r²SCAN+rVV10 predicts that tetraisopropoxohafnium adsorbed on a full inhibitor layer of acetic acid (bound by AcOH → C2H3O2* + ½ H2; 7.4 per nm²) on clean (110) surface of tungsten (supercell area of 1.48 nm²) (remark: not checked against measurements) has an energy change on adsorption of the intact molecule (negative if bound) of -0.90 eV.